Computed values

Task: estimate the CCSD(T)//PBE0-D3(BJ) result for the gas-phase reaction GaH3(NCMe) → GaH3 + MeCN (NCMe: acetonitrile).
Answer: bond dissociation enthalpy at 298 K 56.9 kJ/mol

Q: What does CCSD(T)//PBE0-D3(BJ) give for the gas-phase reaction Hf(NCO)(OMe)3 → Hf(OMe)3 + NCO (remark: not checked against measurements)?
A: The bond dissociation enthalpy at 298 K is 528.9 kJ/mol.

Task: estimate the r2SCAN-D4//PBE0-D3(BJ) result for the gas-phase reaction YCl2(OH) → YCl2 + OH (remark: not checked against measurements).
Answer: bond dissociation enthalpy at 298 K 529.5 kJ/mol

Q: What does PBE0-D3(BJ) give for the gas-phase reaction AlBr3(C2H4) → AlBr3 + C2H4 (remark: this method missed its lab check)?
A: The bond dissociation enthalpy at 298 K is 55.2 kJ/mol and the reaction entropy at 298 K and 1 bar is 135 J/(mol K).

Task: estimate the PBE0-D3(BJ) result for the gas-phase reaction Ir(acac)(CO)2 → Ir(CO)2 + acac (acac: acetylacetonato) (remark: not checked against measurements; spin-orbit coupling is treated only roughly).
Answer: bond dissociation enthalpy at 298 K 432.6 kJ/mol and reaction entropy at 298 K and 1 bar 209 J/(mol K)

Task: estimate the PBE0-D3(BJ) result for the gas-phase reaction GeCp2 → GeCp + Cp (remark: not checked against measurements).
Answer: bond dissociation enthalpy at 298 K 271.4 kJ/mol and reaction entropy at 298 K and 1 bar 186 J/(mol K)

Task: estimate the ωB97M-V//PBE0-D3(BJ) result for the gas-phase reaction Ru(MeCp)(dmpd) → Ru(dmpd) + MeCp (dmpd: 2,4-dimethylpentadienyl) (remark: not checked against measurements; unsure, as CCSD(T) disagrees).
Answer: bond dissociation enthalpy at 298 K 523.1 kJ/mol, Gibbs energy of reaction at 298 K and 1 bar 455 kJ/mol, Gibbs energy of reaction at 500 K and 1 bar 408 kJ/mol and Gibbs energy of reaction at 700 K and 1 bar 361 kJ/mol

Task: estimate the ωB97M(2)//PBE0-D3(BJ) result for the gas-phase reaction InPh3 → InPh2 + Ph (remark: not checked against measurements).
Answer: bond dissociation enthalpy at 298 K 322.7 kJ/mol

Task: estimate the PBE0-D3(BJ) result for the gas-phase reaction TaCl2(NH2)3 → TaCl2(NH2)2 + NH2 (remark: not checked against measurements).
Answer: bond dissociation enthalpy at 298 K 343.3 kJ/mol and reaction entropy at 298 K and 1 bar 179 J/(mol K)

Q: What does ωB97M-V//PBE0-D3(BJ) give for the gas-phase reaction BiH2(tBu) → BiH2 + tBu (remark: not checked against measurements)?
A: The bond dissociation enthalpy at 298 K is 169.7 kJ/mol, the Gibbs energy of reaction at 298 K and 1 bar is 116 kJ/mol, the Gibbs energy of reaction at 500 K and 1 bar is 80 kJ/mol and the Gibbs energy of reaction at 700 K and 1 bar is 46 kJ/mol.

Q: What does ωB97M-V//PBE0-D3(BJ) give for the gas-phase reaction BCl2(NMe2) → BCl2 + NMe2 (remark: not checked against measurements)?
A: The bond dissociation enthalpy at 298 K is 528.7 kJ/mol, the Gibbs energy of reaction at 298 K and 1 bar is 470 kJ/mol, the Gibbs energy of reaction at 500 K and 1 bar is 431 kJ/mol and the Gibbs energy of reaction at 700 K and 1 bar is 392 kJ/mol.

Q: What does ωB97M(2)//PBE0-D3(BJ) give for the gas-phase reaction SbH2I → SbH2 + I?
A: The bond dissociation enthalpy at 298 K is 208.3 kJ/mol.

Q: What does ωB97M(2)//PBE0-D3(BJ) give for the gas-phase reaction BH2(vinyl) → BH2 + vinyl (remark: not checked against measurements)?
A: The bond dissociation enthalpy at 298 K is 496.2 kJ/mol.

Task: estimate the PBE0-D3(BJ) result for the gas-phase reaction Y(iBu)3 → Y(iBu)2 + iBu (remark: not checked against measurements).
Answer: bond dissociation enthalpy at 298 K 276.8 kJ/mol and reaction entropy at 298 K and 1 bar 212 J/(mol K)

Q: What does ωB97M(2)//PBE0-D3(BJ) give for the gas-phase reaction GeMe(NH2)3 → GeMe(NH2)2 + NH2 (remark: not checked against measurements)?
A: The bond dissociation enthalpy at 298 K is 376.1 kJ/mol.

Q: What does PBE0-D3(BJ) give for the gas-phase reaction Zn(allyl)Cl → ZnCl + allyl (remark: not checked against measurements)?
A: The bond dissociation enthalpy at 298 K is 228.1 kJ/mol and the reaction entropy at 298 K and 1 bar is 146 J/(mol K).

Task: estimate the PBE0-D3(BJ) result for the gas-phase reaction Rh(acac)(C4H6) → Rh(acac) + butadiene (C4H6: butadiene, acac: acetylacetonato) (remark: not checked against measurements; a ground state's spin is unsure).
Answer: bond dissociation enthalpy at 298 K 304.7 kJ/mol and reaction entropy at 298 K and 1 bar 195 J/(mol K)

Task: estimate the CCSD(T)//PBE0-D3(BJ) result for the gas-phase reaction MnCp(CO)2(PEt3) → MnCp(CO)2 + PEt3 (remark: a ground state's spin is unsure).
Answer: bond dissociation enthalpy at 298 K 249.4 kJ/mol

Task: estimate the ωB97M(2)//PBE0-D3(BJ) result for the gas-phase reaction BH(NMe2)2 → B(NMe2)2 + H (remark: not checked against measurements).
Answer: bond dissociation enthalpy at 298 K 444.8 kJ/mol

Q: What does PBE0-D3(BJ) give for the gas-phase reaction GaMe2(SiH3) → GaMe(SiH3) + Me (remark: not checked against measurements)?
A: The bond dissociation enthalpy at 298 K is 297.7 kJ/mol and the reaction entropy at 298 K and 1 bar is 146 J/(mol K).

Task: estimate the PBE0-D3(BJ) result for the gas-phase reaction CoCp(CO)2 → Co(CO)2 + Cp (remark: not checked against measurements).
Answer: bond dissociation enthalpy at 298 K 330.3 kJ/mol and reaction entropy at 298 K and 1 bar 192 J/(mol K)

Task: estimate the ωB97M-V//PBE0-D3(BJ) result for the gas-phase reaction As(SH)3 → As(SH)2 + SH (remark: not checked against measurements).
Answer: bond dissociation enthalpy at 298 K 238.4 kJ/mol, Gibbs energy of reaction at 298 K and 1 bar 191 kJ/mol, Gibbs energy of reaction at 500 K and 1 bar 159 kJ/mol and Gibbs energy of reaction at 700 K and 1 bar 127 kJ/mol

Q: What does ωB97M-V//PBE0-D3(BJ) in PySCF give for the gas-phase reaction Si(SiH3)Cl3 → SiCl3 + SiH3?
A: The bond dissociation enthalpy at 298 K is 327.9 kJ/mol.

Task: estimate the r2SCAN-D4//PBE0-D3(BJ) result for the gas-phase reaction CrCp(CO)2(NO) → CrCp(CO)(NO) + CO (remark: this method missed its lab check; a ground state's spin is unsure).
Answer: bond dissociation enthalpy at 298 K 203.2 kJ/mol

Task: estimate the CCSD(T)//PBE0-D3(BJ) result for the gas-phase reaction BMe2 → BMe + Me (remark: not checked against measurements).
Answer: bond dissociation enthalpy at 298 K 298.0 kJ/mol

Task: estimate the ωB97M-V//PBE0-D3(BJ) in PySCF result for the gas-phase reaction AlMe2Cl → AlMe2 + Cl (remark: not checked against measurements).
Answer: bond dissociation enthalpy at 298 K 522.2 kJ/mol

Task: estimate the r2SCAN-D4//PBE0-D3(BJ) result for the gas-phase reaction MoCl → Mo + Cl.
Answer: bond dissociation enthalpy at 298 K 368.3 kJ/mol

Task: estimate the CCSD(T)//PBE0-D3(BJ) result for the gas-phase reaction ZrCl2(OH)2 → ZrCl(OH)2 + Cl (remark: not checked against measurements).
Answer: bond dissociation enthalpy at 298 K 483.5 kJ/mol

Task: estimate the ωB97M(2)//PBE0-D3(BJ) result for the gas-phase reaction GeH2Br2 → GeHBr2 + H.
Answer: bond dissociation enthalpy at 298 K 334.4 kJ/mol

Q: What does ωB97M(2)//PBE0-D3(BJ) give for the gas-phase reaction BiCl2(OH) → BiCl2 + OH (remark: not checked against measurements)?
A: The bond dissociation enthalpy at 298 K is 309.7 kJ/mol.

Q: What does PBE0-D3(BJ) give for the gas-phase reaction In(dmap) → In + dmap (dmap: 1-dimethylamino-2-propoxo) (remark: not checked against measurements; spin-orbit coupling is treated only roughly)?
A: The bond dissociation enthalpy at 298 K is 348.1 kJ/mol and the reaction entropy at 298 K and 1 bar is 136 J/(mol K).

Q: What does CCSD(T)//PBE0-D3(BJ) give for the gas-phase reaction Zr(NMe2)3(OiPr) → Zr(NMe2)2(OiPr) + NMe2 (remark: not checked against measurements)?
A: The bond dissociation enthalpy at 298 K is 369.5 kJ/mol.